{"formula": "Ar at the coincidence interface of Mo(110) with TiN(001)", "case": "substituting on the most open Mo site, one solute atom per 0.84 nm², matched at 12:10 surface cells, rotated by 26.2°, TiN strained by -1.9% and -4.1%", "xc": "r²SCAN", "remark": "not checked against measurements; an idealized interface, with no sites tried inside the TiN", "solute segregation energy, referenced to a substitutional site in bulk Mo (negative values favour segregation) [eV]": -3.34}
{"formula": "Ar in bcc Mo at the Σ = 3 symmetric tilt boundary, GB plane (112), rotation axis [1-10]", "case": "solute coverage of one atom per 0.73 nm²", "xc": "r²SCAN", "remark": "this method missed its lab check", "minimum segregation energy over all sites, relative to a substitutional site in bulk Mo (negative if bound) [eV]": -0.75}